Simulation summary

r2SCAN predicts that interstitial O impurity in the Σ23 (5 1̄4 3)/(5̄ 1̄3 6) asymmetric boundary of bcc Mo, misorientation angle 40.5° (rank 36 among 86 sites, lowest MLIP energy first, solute density 0.66 nm⁻²) (remark: not checked against measurements) has an energy of segregation from the most favorable bulk Mo site (negative for exothermic segregation) of -1.69 eV.